- C4MoV3 (#123), at the lattice parameters of V3CrC4: HSEsol elastic constant C33 1032 GPa, elastic constant C44 240.4 GPa, Poisson's ratio (Hill average) 0.236, longitudinal speed of sound in a polycrystal 10.98 km/s, transverse speed of sound in a polycrystal 6.449 km/s, elastic Debye temperature 1048 K
- HfZr2Pt4Ge2Si2 (Immm): PET-OMat-S (machine-learned potential) bulk modulus 175 GPa
- MgCu5S3Te3 (P3m1): r2SCAN meta-GGA formation energy -0.3 eV/atom
- CrNb10 (#12): GGA-PBEsol density of states within about 0.4 eV of the Fermi level 1.303 states/eV per atom
- ordered ZnAs0.75P1.25 (#1), at the lattice parameters of Cd4As3P5: HSE06 hybrid DFT mean distance to the nearest neighbour 2.376 Å, mean distance from the Zn site to its 4 nearest neighbours 2.585 Å
- InAl5P6 (C222): GFN1-xTB (tight binding) bulk modulus 70 GPa
- ordered Zr0.5Ti1.5Pt2InSb (#5): r2SCAN meta-GGA formation energy -0.9 eV/atom
- La3Li2Sn2 (#71), under biaxial strain of -1.2% in the (001) plane: vdW-DF2 theoretical band gap 0.0 eV